Σ5 (310)[001] symmetric tilt grain boundary in fluorite NiSi2 by r²SCAN (remark: not checked against measurements) => grain boundary energy 0.841 J/m², excess volume per area 0.36 Å